DFT results

According to PET-MAD-S 1.6 (machine-learned potential), ordered In0.5Al0.5S (Ima2) has a Voigt–Reuss–Hill shear modulus of 21.01 GPa, an E_Hill of 52.46 GPa, a Poisson's ratio (Hill) of 0.248, a polycrystalline P-wave velocity of 4.213 km/s, a S-wave velocity of the polycrystalline material of 2.438 km/s and an elastic Debye temperature θD of 278.6 K.
At the PET-OMAD-S (machine-learned potential) level, Heusler TaRu2Al (Fm-3m) shows a Voigt–Reuss–Hill shear modulus of 133.0 GPa, an E_Hill of 336.2 GPa, an elastic constant C11 of 416.9 GPa, an elastic constant C12 of 147.1 GPa, an elastic constant C44 of 131.8 GPa and a Poisson's ratio (Hill) of 0.264.
According to SevenNet-0 (machine-learned potential), InGeSbTe3 (P3m1) has a Voigt–Reuss–Hill shear modulus of 16.16 GPa, an E_Hill of 41.36 GPa, an elastic constant C11 of 54.76 GPa, an elastic constant C12 of 16.18 GPa, an elastic constant C13 of 24.54 GPa and an elastic constant C33 of 41.99 GPa.
According to SevenNet-l3i5 (machine-learned potential), Ta4Ti2C3 (P31m) (remark: doubtful: the cell is unstable against strain in DFT) has a Voigt–Reuss–Hill shear modulus of 85.75 GPa, an E_Hill of 225.9 GPa, an elastic constant C11 of 326.7 GPa, an elastic constant C12 of 119.9 GPa, an elastic constant C13 of 147.3 GPa and an elastic constant C33 of 379.3 GPa.
At the MACE-MPA-0 (machine-learned potential) level, SrCdSbH (P3m1) shows a Voigt–Reuss–Hill shear modulus of 22.94 GPa, an E_Hill of 57.38 GPa, an elastic constant C11 of 87.39 GPa, an elastic constant C12 of 34.59 GPa, an elastic constant C13 of 20.94 GPa and an elastic constant C33 of 43.66 GPa.
According to Stillinger-Weber (force field), ordered CdS0.25Te0.375Se0.375 (P1) has a Voigt–Reuss–Hill shear modulus of 27.68 GPa, an E_Hill of 70.19 GPa, a highest zone-center phonon frequency of the computed cell of 346.0 cm⁻¹, a Cd4SSe3–Cd4STe3 mixing energy (Pmn21 endmembers as reference) of 7.813 meV atom⁻¹, a Poisson's ratio (Hill) of 0.268 and a polycrystalline P-wave velocity of 3.932 km/s.
According to PET-MAD-S 1.6 (machine-learned potential), Sc2GeSe4 (C2/m) has a Voigt–Reuss–Hill shear modulus of 29.11 GPa, an E_Hill of 73.27 GPa, a Poisson's ratio (Hill) of 0.259, a polycrystalline P-wave velocity of 4.391 km/s, a S-wave velocity of the polycrystalline material of 2.506 km/s and an elastic Debye temperature θD of 285.5 K.
At the PET-OMAD-S (machine-learned potential) level, AuIn2Pd2Sb (R-3m) shows a Voigt–Reuss–Hill shear modulus of 23.18 GPa, an E_Hill of 64.69 GPa, an elastic constant C11 of 144.2 GPa, an elastic constant C12 of 96.07 GPa, an elastic constant C13 of 82.93 GPa and an elastic constant C33 of 120.8 GPa.
At the PET-OMat-S (machine-learned potential) level, Hf2NiGa3 (R-3m) shows a Voigt–Reuss–Hill shear modulus of 77.99 GPa, an E_Hill of 195.1 GPa, an elastic constant C11 of 224.7 GPa, an elastic constant C12 of 77.03 GPa, an elastic constant C13 of 78.70 GPa and an elastic constant C33 of 258.1 GPa.
According to MACE-MPA-0+D3(BJ) (machine-learned potential), ordered Cs0.5Rb1.5AuBi (Pm) has a Voigt–Reuss–Hill shear modulus of 6.20 GPa, an E_Hill of 16.63 GPa, a highest zone-center phonon frequency of the computed cell of 151.7 cm⁻¹, a Poisson's ratio (Hill) of 0.341, a polycrystalline P-wave velocity of 2.007 km/s and a S-wave velocity of the polycrystalline material of 0.987 km/s.
According to PET-OMat-S+D3(BJ) (machine-learned potential), ordered BiSeI0.25Br0.75 (Cm) has a Voigt–Reuss–Hill shear modulus of 9.24 GPa, an E_Hill of 23.96 GPa, a highest zone-center phonon frequency of the computed cell of 179.2 cm⁻¹, a BiSeI–BiSeBr mixing energy (P21/m endmembers as reference) of 1.444 meV atom⁻¹ and a Poisson's ratio (Hill) of 0.296.
According to SevenNet-0 (machine-learned potential), AlSiS3 (P-31m) has a Voigt–Reuss–Hill shear modulus of 32.12 GPa, an E_Hill of 81.94 GPa, an elastic constant C11 of 130.7 GPa, an elastic constant C12 of 56.24 GPa, an elastic constant C13 of 32.83 GPa and an elastic constant C33 of 74.04 GPa.